First-principles data

With r²SCAN+U, we obtain for ZnNi2O4 (I41/a) a DOS effective mass m_d* of the conduction band of 1.8 m₀, a N_c at 300 K of 6e+19 per cm³, an E(next same-spin CB) − E(lowest CB) of 0.01 eV, a spin splitting between the conduction band edges of 1.53 eV, a m_h* of 1.8 m₀ and a hole density-of-states effective mass of 1.8 m₀.
Calculations on Mn3Cr(PO4)6 (R3, No. 146) with r²SCAN+U yield a DOS effective mass m_d* of the conduction band of 6.6 m₀, a N_c at 300 K of 4.2e+20 per cm³, an E(next same-spin CB) − E(lowest CB) of 0.00 eV, a spin splitting between the conduction band edges of 1.11 eV, a m_h* of 9.8 m₀ and a hole density-of-states effective mass of 11 m₀.